Simulation summary

Gd2RuN3 (Immm) / r2SCAN / density 9.33 g/cm³ / energy above competing phases 19 meV/atom / cohesive energy 5.95 eV/atom / states at Fermi level 0.41 per eV per atom
Tb5P2S3 (Immm) / r2SCAN (remark: 4f moments left out) / net magnetic moment 0.0 μB per atom